{"compound": "(201)-oriented Ba2ScSbO3 surface", "space_group": "P4/nmm, tetragonal", "method": "r²SCAN+rVV10", "surface energy [J/m^2]": 0.70}
{"compound": "(013)-oriented TaIr2 surface", "space_group": "Pnma, orthorhombic", "method": "DFT (LDA)", "surface energy [J/m^2]": 2.79}